formula  space group  method  result
NiIr2Zn  Cm  r²SCAN  mean Bader charge (Ni) 0.17 e; mean Bader charge (Ir) -0.36 e; mean Bader charge (Zn) 0.55 e
CaLaMg4Ir2  Amm2  r²SCAN  mean Bader charge (Ca) 1.31 e; mean Bader charge (La) 1.22 e; mean Bader charge (Mg) 1.18 e; mean Bader charge (Ir) -3.62 e